Calculated properties

| Formula | Symmetry | System | Functional | Remark | Result |
|---|---|---|---|---|---|
| an extra Pd atom in amorphous Si3N4 | - | charge -1, Fermi level at mid-gap, mean over cells' lowest sites | DD-PBE0 on r²SCAN geometries | not checked against measurements; a learned potential made the glass; the guest binds to a flaw of the glass in some cells; charge or spin leaves the guest in some cells; the glass settled further in some cells | formation energy with μ_Pd set to the energy of an isolated Pd atom -1.31 eV |
| bare (101) surface of anatase TiO2 | - | surface Ti atom (bonded to 5 O, and to Cl of the adsorbate; 0.8 Å below the adsorbate-free surface's top heavy atom) beside intact adsorbed Cl2, adsorption density 0.86 nm⁻² | r²SCAN ΔSCF on r²SCAN+rVV10 geometries | its lab check passed, but had no case like this; its calibration, in a metal, may not carry over; less sure for a transition metal in a compound | Ti 2p3/2 binding energy (referenced to the vacuum level of the adsorbate-free surface, calibrated to one measured line) 463.29 eV |
| In-Ga-Zn oxide (amorphous, 3:1:1 metal atomic ratio) | - | O atom (bonded to 4 In; 3.56 Å from the defect) at an O vacancy (charge 0; the missing O was bonded to 1 In and 2 Ga; nearest metals In at 1.5 Å, Ga at 1.6 Å, Ga at 2.4 Å, Zn at 2.7 Å and In at 3.4 Å) | DFT-r2SCAN | such values missed their lab check; a learned potential made the glass | electric quadrupole coupling constant C_Q of the O-17 nucleus 1.35 MHz; electric field gradient asymmetry parameter 0.38 |
| PtAl2 (platinum dialuminide) | #225 | unsupported 1.88-nm-thick nanosheet with (110) faces, made, number of atomic layers: 9, T: 300 K, transport axis: [1-10] | PBEsol + non-self-consistent spin-orbit coupling on rescaled r²SCAN geometries | not checked against measurements | ballistic-limit G/W (chemical potential shift Δμ = -0.2 eV) 14.3 G₀/nm; ballistic-limit G/W (chemical potential shift Δμ = -0.1 eV) 14.8 G₀/nm; ballistic-limit G/W (chemical potential shift Δμ = +0.1 eV) 14.9 G₀/nm; ballistic-limit G/W (chemical potential shift Δμ = +0.2 eV) 14.5 G₀/nm |
| pristine (110) face of NiAl | - | ordered monolayer of the carboxylic acid C12H25NO2 (R-COOH → RCOO* + ½ H2, R = 11-aminoundecyl) | optB88-vdW on rev-vdW-DF2 geometries | this kind of calculation missed its lab check | more stable of the coverages 3.46 and 4.33 by energy per molecule 4.33 molecules/nm² |
| amorphous indium-zinc oxide (1:3 In:Zn) | - | Zn atom (bonded to 4 O; 2.53 Å from the defect) at an O vacancy with one H 3.4 Å away (charge -1; as H on metal; the missing O was bonded to 4 Zn; the metals nearest to the vacant site are In at 1.8 Å, Zn at 1.9 Å, Zn at 1.9 Å, Zn at 2.7 Å and Zn at 3.1 Å) | DFT-r2SCAN | such values missed their lab check; a learned potential made the glass; it may ionize in a larger cell; metals trap two of the electrons, and in HSE06 such forms are almost never as stable as charge +1 | C_Q (e²qQ/h) of ⁶⁷Zn 32.9 MHz; electric field gradient asymmetry parameter 0.64 |
| H-terminated Si(111) with one H per top-layer Si atom | - | etch step (*Si)SiHF2 + H(g) → *Si• + SiH2F2(g) (H• breaking the last Si-Si back bond), 1.15 nm^2 surface supercell | HSE06-D3(BJ)//r²SCAN+rVV10 | this method missed its lab check on barriers; no saddle was found; semilocal DFT tends to lower or remove radicals' barriers | overall barrier including desorption (largest rise from any state to a later one) 0.29 eV |
| reaction Co(Me-amd)* + H* → Co* + HMe-amd* on Co/Si-terminated CoSi2(110) | - | HMe-amd: N,N'-dimethylacetamidine, Me-amd: N,N'-dimethylacetamidinate | r²SCAN+rVV10//rev-vdW-DF2 | the same calculation in rev-vdW-DF2 missed its lab check | ΔE‡ from the separately adsorbed reactants 1.15 eV |
| amorphous gallium-zinc oxide (1:2 Ga:Zn) | - | O atom (bonded to 1 Ga and 3 Zn; 2.97 Å from the defect) at an O vacancy (charge +2; the missing O was bonded to 1 Ga and 2 Zn; nearest metals Zn at 1.8 Å, Ga at 1.9 Å, Zn at 2.2 Å, Ga at 3.1 Å and Zn at 3.4 Å) | DFT-r2SCAN | such values missed their lab check; a learned potential made the glass; includes a lasting rearrangement of the glass | electric quadrupole coupling constant C_Q of the O-17 nucleus 2.66 MHz; electric field gradient asymmetry parameter 0.49 |
| HI(a) → H(a) + I(a) dissociation step on the Si/Ti-terminated Ti5Si3(0001) facet | - | - | optB88-vdW//rev-vdW-DF2 | not checked against measurements; the program warned about an electronic state | energy of reaction with all species adsorbed separately -3.45 eV |
| Mo in place of one Si atom 2.8 Å below the Si/Ti-terminated C54-TiSi2(131) surface | - | axes a < b < c | RPBE on rescaled rev-vdW-DF2 geometries | the same calculation in rev-vdW-DF2 missed its lab check on pure metals | formation energy of substitutional Mo on the Si site (referenced to the elemental solids) 1.20 eV; energy change on moving the impurity to this site from an equivalent site 4.6 Å below the surface -0.44 eV |
| Sc in place of one Al atom 2.1 Å below the Al/Co-terminated CoAl(110) surface | - | - | rev-vdW-DF2 | this method missed its lab check on pure metals | formation energy of substitutional Sc on the Al site (referenced to the elemental solids) 0.58 eV; energy change on moving the impurity to this site from an equivalent site 4.1 Å below the surface -0.04 eV |
| corundum (aluminum oxide) | - | Be-on-Al substitution (BeAl), charge 0, C1 but nearly C3 symmetry, local vibrational mode: the only one | DFT-r2SCAN | may lie within the host's longitudinal optical band | mode kinetic energy fraction on the defect Be 0.51; modal KE fraction (O neighbour, 1.59 Å from defect Be) 0.13; mode kinetic energy fraction on O at 1.61 Å from the defect Be atom (higher value of 2 such neighbors) 0.04; mode kinetic energy fraction on O at 1.61 Å from the defect Be atom (lower value of 2 such neighbors) 0.03; tilt of the defect Be atom's oscillation direction away from the c-axis 87 degrees |
| the aqueous cleavage of the Si-O bond of Si(OH)3-OAs(OH)2 (a cluster model of arsenic-doped oxide) by two HF | - | 3 further explicit waters, etchant at 1 mol/L, its parts already together, associative path | LC-ωPBE-D3(BJ)/SMD//B3LYP-D4 | this method missed its lab check | Gibbs free energy change from the separated reactants to the product complex at 25 °C 4.3 kJ mol⁻¹ |
| reaction Ir(C2H4)2(acac)* → Ir(C2H4)(acac)* + C2H4* on Ir(211) precovered with 5.5 H per nm² | - | 1.82 nm² cell, acac: acetylacetonate | harmonic transition-state theory on rev-vdW-DF2 | this method missed its lab check on clean surfaces' barriers; DFT didn't follow the whole path; may be too fast, as any rise to the separated fragments isn't counted | log10 kf(200 °C) in s⁻¹ 11.5; log10 kf(300 °C) in s⁻¹ 11.7; log10 kf(400 °C) in s⁻¹ 11.9; log10 of the unblocked reaction probability per gas-surface encounter at 300 °C (no blocking by the layer) 0.0 |
| glassy La2Hf2O7 | - | reaction La-O + NH3 → La-NH2 + H-O of one molecule with one La-O bond, one bond, 2.41 Å, low-TS and low-product site, attacked La: 6 O, leaving O: 1 Hf, 2 La, at 86° and 117° to the bond | PBE0-D3(BJ) on r²SCAN+rVV10 geometries | a learned potential made the glass | calculated Eg(Γ) before the molecule arrives 6.05 eV; calculated zone-centre energy gap of the cell before the neighbouring molecule reacts 6.11 eV; calculated Eg(Γ) at the transition state 6.16 eV; calculated supercell band gap at Γ in the product state 6.18 eV |
| N(CH3)2 adsorbed on Mo(321) precovered with 7.2 C per nm² | - | 1.67 nm² cell | optB88-vdW//rev-vdW-DF2 | the same calculation in rev-vdW-DF2 missed its lab check on clean surfaces; the surface itself rearranges | formation energy referenced to gas-phase CH4, NH3 and H2 -0.49 eV |
| Ag interstitial in a-W39Si23N38 | - | largest-void insertion with ionic relaxation, mean of the per-site values | RPBE on r²SCAN geometries | the same calculation in r2SCAN missed its lab check; a learned potential made the glass; some hops end in hardly any well; single hops understate the barrier to diffusion | minimum migration energy for one hop 1.81 eV |
| ZrSi2 (zirconium disilicide) | #63 | Ni diffusion by exchange with a vacancy, on Zr's site, paired with a Zr vacancy, axes c < a < b | optB86b-vdW on r²SCAN geometries | not checked against measurements | vacancy–solute binding energy, positive for attraction 0.43 eV |
| rutile germania | - | Al-on-Ge substitution adjacent to a Si-on-Ge substitution (AlGe–SiGe), charge 0, spin 1/2, about Cs symmetry, nucleus: Al with 6 O at 1.84 to 2.01 Å, part of the defect, 2.01 Å from the atom with the most spin | DFT-HSE06 | - | ²⁷Al nuclear quadrupole coupling constant (NQCC) -4.68 MHz; asymmetry parameter η 0.34; net unpaired spin inside the atomic Voronoi polyhedron -0.006 electrons; PAW-sphere s spin population of the atom -0.002 electrons; spin-up minus spin-down p occupation in the atom's PAW sphere -0.003 electrons; d-projected spin magnetization within the atom's PAW sphere -0.002 electrons |
| In-Ga-Zn oxide (amorphous, 2:1:3 metal atomic ratio) | - | In atom (bonded to 5 O; 3.77 Å from the defect) at interstitial H (charge +1; as a hydroxyl; nearest metals Zn at 2.4 Å, Zn at 2.4 Å, In at 2.5 Å, In at 2.6 Å and In at 2.7 Å) | HSE06 on r²SCAN geometries | such values missed their lab check, which had only other elements; a learned potential made the glass; the sign means little, as η is near 1 | quadrupole coupling constant C_Q of ¹¹⁵In -230 MHz |
| the intermediate in the aqueous oxidation of the Si-H bond of SiH(SiH3)F-H (a cluster model of silicon) by peracetic acid | - | 3 further explicit waters, etchant at 1 mol/L, multistep oxidation; at this point: adduct | ωB97M-V/SMD//B3LYP-D4 | - | Si-H WBO (bond to leaving group) 0.90; intrinsic atomic orbital partial charge on the central silicon atom 0.92 e; IAO charge on the leaving H -0.19 e; WBI of the newly formed Si–O bond 0.37 |
| rutile stannic oxide | - | Bi-on-Sn substitution (BiSn), charge-state-specific ground-state geometry | DFT-r2SCAN | not checked against measurements | (+/0) defect level above the top of the valence band 1.48 eV; rate of change with pressure of ET − EV for the (+1/0) level 38 meV/GPa; pressure dependence of the (+1/0) level depth below EC, d(EC − ET)/dP 16 meV/GPa |
| glassy Hf2Si2O5N2 | - | reaction Si-N + HBr → Si-Br + H-N of one molecule with one Si-N bond, for a single 1.78 Å bond selected for its low transition-state energy, attacked Si coordinated by 2 O and 2 N, leaving N by 1 Si and 3 Hf at 98°, 112° and 136° to that bond | PBE0-D3(BJ) on r²SCAN+rVV10 geometries | a learned potential made the glass; the highest of 2 saddles; a higher saddle may lie on the way | calculated Eg(Γ) at the transition state 4.34 eV |